Calculated properties

| compound | space group | case | method | remark | formation energy [eV] |
|---|---|---|---|---|---|
| monoclinic potassium chromium sulfide KCr₃S₅ | C2/m | neutral missing S atom (site 4 of 5), supercell size: 36 atoms, reference: pure elements | optB88-vdW | not the ground state; doubtful: it includes the strain energy of another functional's geometry | 3.25 |
| orthorhombic Ge₅Si₉C₂ | Pmm2 | neutral missing Si atom (site 6 of 6), supercell size: 32 atoms, reference: pure elements | r²SCAN | - | 3.04 |
| tetragonal zirconium titanium copper silicide ZrTiCu₂Si₄ | P4mm | neutral Cu antisite on the Zr site, supercell size: 32 atoms, reference: pure elements | BLYP | doubtful: it includes the strain energy of another functional's geometry | 3.14 |
| orthorhombic Sr₃LaTaAl₃O₁₂ | Amm2 | neutral missing O atom (site 6 of 7), supercell size: 40 atoms, reference: pure elements | MACE-MPA-0 (machine-learned potential) | - | 1.10 |
| rhombohedral magnesium yttrium bismuth oxide Mg₂YBiO₆ | R3 | neutral missing O atom (site 2 of 2), supercell size: 40 atoms, reference: pure elements | r²SCAN | - | 3.35 |
| trigonal titanium tantalum aluminum carbide Ti₅TaAl₂C₄ | P3̄m1 | neutral missing Ti atom (site 1 of 3), supercell size: 48 atoms, reference: pure elements | HSE06 | doubtful: it includes the strain energy of another functional's geometry | 5.37 |
| InAl3As3Sb | P1 | neutral Al vacancy (next to 3 As and 1 Sb), 32-atom cell, from the pure elements | MACE-MPA-0 (machine-learned potential) | - | 2.19 |
| hexagonal Mg-Cu compound MgCu₂ | P6₃/mmc | neutral missing Mg atom, Cu-rich limit, 36-atom supercell | PET-MAD-S 1.6 (machine-learned potential) | - | 1.48 |
| tetragonal Au-Ag compound Au₂Ag | I4/mmm | neutral B interstitial, Ag-rich limit, 27-atom supercell | SevenNet-l3i5 (machine-learned potential) | - | 1.12 |
| In3Ga3AlSb7 | Cm | neutral H interstitial, 42-atom cell, from the pure elements | PET-OMat-S+D3(BJ) (machine-learned potential) | - | 0.95 |
| Mg6YAg4 | P-6m2 | neutral Mg vacancy (4-fold site), 33-atom cell, from the pure elements | r2SCAN+rVV10 | doubtful: it includes the strain energy of another functional's geometry | 1.18 |
| Hf3Ti2VN6 | P3m1 | neutral Ti vacancy (site 2 of 2), 48-atom cell, from the pure elements | MACE-MPA-0 (machine-learned potential) | - | 3.47 |
| tetragonal silver copper vanadium telluride Ag₂CuVTe₄ | P4̄2m | neutral missing Cu atom, supercell size: 32 atoms, reference: pure elements | r²SCAN | doubtful | 0.78 |
| monoclinic In₂Al₅As₆Sb | Cm | neutral As antisite on the Al site (site 2 of 5), supercell size: 42 atoms, reference: pure elements | PBEsol | - | 2.09 |
| triclinic niobium molybdenum selenide Nb₂MoSe₆ | P1̄ | neutral Nb antisite on the Mo site, supercell size: 36 atoms, reference: pure elements | PET-OMat-S (machine-learned potential) | doubtful: it includes the strain energy of another functional's geometry | -0.66 |
| Ca2Pt3AgGe4 | P-4m2 | neutral Pt-on-Ge antisite (site 1 of 3), 30-atom cell, from the pure elements | r²SCAN | - | 0.41 |
| InGa2AlAs4 | C2/m | neutral Cu interstitial, 32-atom cell, from the pure elements | MACE-MPA-0 (machine-learned potential) | - | 0.14 |
| orthorhombic AgRhGeS₄ | Imma | neutral missing Ge atom, supercell size: 28 atoms, reference: pure elements | r2SCAN+rVV10 | - | 4.36 |
| triclinic TaW₃S₇Te | P1 | neutral missing S atom (site 4 of 7), supercell size: 24 atoms, reference: pure elements | LDA | doubtful: it includes the strain energy of another functional's geometry | 3.58 |
| Zr3W3Al2C4 | P-3m1 | neutral Al-on-C antisite (site 1 of 2), 48-atom cell, from the pure elements | r²SCAN | - | 5.31 |
| tetragonal Nb-Co-Al compound NbCoAl₅ | P4/mmm | neutral missing Al atom (11-fold site), supercell size: 28 atoms, reference: pure elements | r²SCAN | doubtful | 1.72 |
| Cs4Ag2PBi | Amm2 | neutral Bi interstitial, 32-atom cell, from the pure elements | SOGGA | doubtful: it includes the strain energy of another functional's geometry | 0.68 |
| tetragonal Pt-Au-In compound Pt₆AuIn | P4/mmm | neutral C interstitial, supercell size: 32 atoms, reference: pure elements | r²SCAN | doubtful | 1.57 |
| Ga3Al3P5Sb | Cm | neutral Al interstitial, 36-atom cell, from the pure elements | MS0 | doubtful: it includes the strain energy of another functional's geometry | 3.53 |
| tetragonal scandium ruthenium nickel silicide ScRuNiSi₂ | I4̄m2 | neutral Si antisite on the Ni site, supercell size: 25 atoms, reference: pure elements | LDA | doubtful: it includes the strain energy of another functional's geometry | 1.23 |
| orthorhombic Ta-W compound Ta₁₃W₃ | Amm2 | neutral O interstitial, Ta-rich limit, 32-atom supercell | r²SCAN | - | -3.96 |
| cubic barium ruthenium hydride Ba₂RuH₆ | Fm3̄m | neutral missing Ru atom, supercell size: 36 atoms, reference: pure elements | SCAN+rVV10 | - | 6.42 |
| orthorhombic Pt-Pd-Cu compound PtPd₄Cu₃ | Pmma | neutral missing Pt atom, supercell size: 32 atoms, reference: pure elements | optB88-vdW | doubtful: it includes the strain energy of another functional's geometry | 1.24 |
| tetragonal barium strontium tungsten oxide BaSrW₂O₈ | I4̄m2 | neutral missing O atom (site 1 of 2), supercell size: 36 atoms, reference: pure elements | r²SCAN | - | 5.45 |
| hexagonal Sr-Pt compound SrPt₅ | P6/mmm | neutral Ar interstitial, Sr-rich limit, 36-atom supercell | PET-OMAD-S (machine-learned potential) | - | 3.78 |
| HfTi2C3 | I4/mmm | neutral Hf vacancy, 30-atom cell, from the pure elements | mBEEF | doubtful: it includes the strain energy of another functional's geometry | 9.32 |
| rhombohedral VTiCN | R3m | neutral native C interstitial, supercell size: 32 atoms, reference: pure elements | HSE06 | doubtful: it includes the strain energy of another functional's geometry | 3.41 |